* elementary step CH3CH2I* → CH2CH2I* + H* on CH2CHCH2-covered Mo(110) with 2.7 preadsorbed CH2CHCH2 per nm², lateral cell area: 1.12 nm²: harmonic transition-state theory on r²SCAN+rVV10//rev-vdW-DF2 (remark: the same calculation in rev-vdW-DF2 missed its lab check on clean surfaces' barriers; the barrier may be too high, as the path starts above the reactants' lowest state; any barrier to entering the layer is left out; the saddle is mainly another motion than the bond's breaking; further bonds break past the saddle) log10 of the reaction probability per collision from the gas (300 °C, if the layer doesn't block it) 0.0
* the reaction CH3CH2OH* → CH2CH2OH* + H* on Ru(0001) precovered with 1.3 PhEt per nm², 1.59 nm² cell, PhEt: ethylbenzene: harmonic transition-state theory on RPBE//rev-vdW-DF2 (remark: any barrier to entering the layer is left out) log10 of the reaction probability per collision from the gas (300 °C, if the layer doesn't block it) -16.9